DFT results

Formula  Space group  Case  Method  Result
Li2Pr2Cu15  #166  (10-11) facet  r²SCAN  surface energy 1.28 J/m2
Mg2Zr4O  #12  -  r²SCAN  formation energy -0.77 eV/atom